First-principles data

HgTi₃ intermetallic [Pm3̄m], Cd on the Hg site (Cd_Hg), 1 in every 8 substituted; PET-OMat-S (machine-learned potential); ΔE_sub 0.34 eV
IrPd2NiGe2 [P21/m], neutral Ir-on-Pd antisite (7-fold site), 24-atom cell; PBE; D(E) averaged from about 0.4 eV below to about 0.4 eV above EF 0.475 states/eV per atom
FePdSnPb₃ intermetallic [C2]; PBEsol; V/N 21.6 Å³ per atom
BAlN₂ (112̄0) surface [P3m1], 8.6 Å thick film; PBE+D3(BJ); ionization potential (IP) 5.11 eV